DFT-PBEsol predicts that nitrogen at the Σ5 (001) twist grain boundary in face-centered cubic rhodium (solute coverage of one atom per 0.72 nm²) (remark: the same calculation in r2SCAN missed its lab check) has a segregation energy from interstitial solution in bulk rhodium to the energetically most favourable site (negative if bound) of -0.96 eV.
DFT-PBEsol predicts that interfacial O in the Rh(111)/N-TaN(0001) coincidence interface (N-terminated TaN, WC structure type) (area per solute 1.00 nm², supercell with 16:13 surface cells, rotation angle 13.9°, in-plane strains in TaN of 1.5% and 1.5%) (remark: not checked against measurements; an idealized interface, with no sites tried inside the TaN) has a segregation energy from interstitial solution in bulk rhodium to the energetically most favourable site (negative if bound) of -1.47 eV.